Calculated properties

Crystal & Space group & System & Method & Remark & A_iso(¹³⁹La) [MHz] & Anisotropic ¹³⁹La hyperfine coupling constant b (A∥ = a + 2b) [MHz] \\
\hline
hexagonal La2O3 & P-3m1 & Al on La's site next to F on O's site, charge 0, spin 1/2, on the O site with 6 La at a mean 2.73 Å, about C1 symmetry, nucleus: La with 7 O at 2.33 to 2.74 Å, 6.68 Å from the atom with the most spin & r²SCAN on HSE06 geometries & the cell is far too small for this state; the isotropic part lacks core polarization & 19.3 & -0.38 \\